DFT results

BaLaPd2P2 (P-3m1, no. 164) by r2SCAN+SOC -> density of states within about 0.2 eV of the Fermi level 0.246 states/eV per atom
Ti2FeIr2PdZnGa (I2_12_12_1, no. 24) by DFT (r2SCAN) -> density of states within about 0.4 eV of the Fermi level 0.383 states/eV per atom, spin polarisation near the Fermi level -3.10 %, largest spin moment on one atom 1.329 μB, energy of mixing from Ti2FeIr2PdZn2 and Ti2FeIr2PdGa2 in the P-4m2 structure -19.14 meV/atom
Mg3Y3Pt2Al (P31m, no. 157), neutral Pt monovacancy (VPt), 54-atom cell, from the pure elements by DFT-PBEsol -> defect formation energy 2.87 eV
Fr2PdF4 (P4/mmm, no. 123), Cu incorporated on the Pd sublattice (CuPd), 1 in 4 by hybrid DFT (HSE06) -> calculated widest gap near the Fermi level 4.359 eV, calculated gap between filled and empty levels 4.359 eV, net spin moment of the cell 1 μB, largest spin moment on one atom 0.794 μB
PtGaSi (P4/nmm, no. 129) by MVS -> density of states within about 0.2 eV of the Fermi level 0.325 states/eV per atom
Sc4TiMnNi6 (P-3m1, no. 164) by DFT (r2SCAN) -> net moment 0.29 μB per atom
Sc2Co3Si (P63/mmc), (10-10) surface, 8.6 Å film by DFT-PBEsol -> net moment 0.09 μB per atom
TaNbNi (Fddd, no. 70), (100) surface, 3.8 Å film by DFT (r2SCAN) -> work function 4.35 eV
Cr2Rh3Zn (P4/mmm, no. 123), (101) surface, 5.7 Å film by HSE12s -> density of states within about 0.2 eV of the Fermi level 0.380 states/eV per atom, spin polarisation near the Fermi level 29.28 %, largest spin moment on one atom 3.648 μB
BaAuSn (Imm2, no. 44) by MS0 -> density of states within about 0.2 eV of the Fermi level 0.334 states/eV per atom
In3GaPSb3 (R3m, no. 160), (11-20) surface, 6.6 Å film by HISS -> calculated band gap 0.92 eV
La6CuSe5 (C2/m), neutral Se vacancy (site 1 of 3), 36-atom cell by DFT-PBEsol -> density of states within about 0.4 eV of the Fermi level 0.703 states/eV per atom
YRh3P (I4mm, no. 107), (100) surface, 7.9 Å film by DFT-PBEsol -> surface energy 1.90 J/m²
hexagonal delafossite ScCuO2, Sr incorporated on the Sc sublattice (SrSc), 1 in 8 by DFT (r2SCAN) -> calculated widest gap near the Fermi level 2.455 eV, calculated gap between filled and empty levels 0.000 eV [experimental value: undoped ScCuO2 (phase not stated): optical gap = 3.3 eV]
PbSnO3 (C2/m), (100) surface, 6.3 Å film by PET-OMAD-S (machine-learned potential) -> surface energy 0.32 J/m²
Ba3Ru2O7 (I4/mmm), neutral Ru vacancy, 24-atom cell by DFT (r2SCAN) -> mean outward shift of the defect site's first shell of neighbours 0.203 Å, largest shift of a host atom 0.364 Å
FePt2 (I41/amd), (001) surface, 23.0 Å film by DFT (r2SCAN) -> work function 5.19 eV
V3GaC (Cmcm), (110) surface, 5.7 Å film by HSE12 -> work function 3.47 eV
monoclinic ZnWO4, S incorporated on the O sublattice (SO) (2-fold site), 1 in 16 by hybrid DFT (HSE06) (remark: doubtful: it relaxed to a cell whose proportions differ from the given one's by over 8%) -> calculated widest gap near the Fermi level 3.994 eV, calculated gap between filled and empty levels 3.994 eV
alpha-As2Te3 (C2/m), Y substituting for Te (site 3 of 3), 1 in 18 by vdW-DF2 -> calculated widest gap near the Fermi level 0.485 eV, calculated gap between filled and empty levels 0.000 eV [experimental value: undoped As2Te3 (C2/m): band gap = 1.0 eV (298 K)]
Ba2MoO4 (I4/mmm, no. 139), neutral interstitial B atom (B_{i}), 35-atom cell, from the pure elements by DFT (r2SCAN) -> defect formation energy 7.21 eV
Hf4CuZn (P4/mcc), neutral Cu vacancy, 24-atom cell by r2SCAN+D3(BJ) -> density of states within about 0.4 eV of the Fermi level 0.949 states/eV per atom
CaMo2O4 (Imma) by hybrid DFT (HSE06) -> calculated widest gap near the Fermi level 2.336 eV, calculated gap between filled and empty levels 2.336 eV, largest spin moment on one atom 1.794 μB
Ba4Sr4Ca5 (P-1, no. 2), neutral Sr on the Ca site (SrCa) (next to 4 Ba and 8 Ca), 26-atom cell, from the pure elements by DFT-PBEsol -> defect formation energy -0.02 eV
Na6AsPS8 (Pm, no. 6) by DFT-PBEsol -> volume 26.2 Å³ per atom
PdAuSn6Sb2, film, in (100) orientation,, about 12 Å thick (on the ordered crystal's own axes), with Pb for the outermost Sn by DFT-PBEsol -> mean distance to the nearest neighbour 2.817 Å, height between the outermost atoms 9.296 Å, distance from a replaced site to the nearest atom of the rest of the film 2.913 Å
TiRu2NiAl2 (P4mm, no. 99), Cd incorporated on the Al sublattice (CdAl) (next to 5 Al, 4 Ni, 4 Ru and 1 Ti), 1 in 8 by DFT (r2SCAN) -> substitution energy 2.16 eV
MoW3Os2Te8 (P1) by DFT-PBEsol -> volume 24.7 Å³ per atom
Sc5Si2Te2 (Cmce, no. 64), (001) surface, 10.8 Å film by DFT (r2SCAN) -> mean distance to the nearest neighbour 2.726 Å, distance between the film's outermost nuclei 9.422 Å, shortest distance between two atoms 2.484 Å
SrCu3Ge2 (P6_3/mmc, no. 194), Li incorporated on the Cu sublattice (LiCu) (7-fold site), 1 in 18 by DFT (r2SCAN) -> density of states within about 0.4 eV of the Fermi level 0.379 states/eV per atom
Fe2CoNi (Pmmm, no. 47), (110) surface, 6.1 Å film by DFT-PBEsol -> surface energy 2.51 J/m²
Zr2Ni2InSb (I-42d, no. 122) by r2SCAN+rVV10 (remark: doubtful) -> hole mass (harmonic mean over directions) 0.757 m_e